Simulation summary

[r²SCAN+rVV10] (31-40)-plane 180° domain wall of wz-BN, an IDB* with a kink every 3½ cells, whose step moves those kinks, at -4% biaxial strain across the polar axis: average boron bond length within a domain = 1.524 Å, mean bond length of B at the wall = 1.517 Å, average bond distance around B in the transition state of domain-wall migration = 1.514 Å
[r²SCAN+rVV10] rutile-structured TiO2 with B-for-Ti and F-for-O substitutions (1 and 1, respectively, per 8-f.u. supercell), lowest arrangement found, stress-free, space group P1 (remark: not checked against measurements): avg. bond distance for B = 1.389 Å, minimum first-shell bond length R_min of B = 1.369 Å, B-site ECoN = 3, largest boron shift from the ideal position = 1.12 Å, avg. bond distance for Ti = 1.936 Å, minimum first-shell bond length R_min of Ti = 1.780 Å